When an unsupported 6-cation-layer (010) slab cleaved from ferroelectric o-Hf0.5Zr0.5O2 (Pca21) (polar axis c, Hf and Zr in alternate planes, 2×1 cell, bare, doped with 1 La for Hf and 1 interstitial H per 53 Å² cell, dopants in the second cation layer) is calculated with PBEsol on r2SCAN+rVV10 geometries (remark: the same calculation in r2SCAN+rVV10 missed its lab check; the doped film is only metastable with the dopants in the middle; includes a lasting rearrangement of the host with the dopants in the middle), the La segregation energy with respect to the middle of the slab (negative values favour segregation) is -0.479 eV per La.

We ran PBEsol on r2SCAN+rVV10 geometries on a freestanding (111)-oriented cubic fluorite CeO2 (Fm-3m) film 6 cation layers thick (bare 1×2 supercell of 102 Å² with 2 La substituting for Ce and 1 O vacancy, dopants in cation layer 2 from the surface) (remark: the same calculation in r2SCAN+rVV10 missed its lab check) and found that its La segregation energy with respect to the middle of the slab (negative values favour segregation) is -0.187 eV per La.